crystal  symmetry  theory  density ρ [g/cm3]  signed distance to the hull of all other phases (positive above) [meV per atom]  E_coh per atom [eV atom⁻¹]  DOS at EF [per eV per atom]
SrSc2O2  R-3m, rhombohedral  r²SCAN  4.39  210  5.47  0.21